With r2SCAN+rVV10 with HSE06 band edges, we obtain for P41212 SiO2(100) on Fm-3m ThO2(110) a valence offset (film less substrate) of -0.878 eV and a conduction offset (film less substrate) of 0.646 eV.
Calculations on a GeS(001)/CuBSe2(101) heterostructure with r2SCAN+rVV10 with HSE06 band edges yield a valence offset (film less substrate) of 0.117 eV and a conduction offset (film less substrate) of -0.539 eV.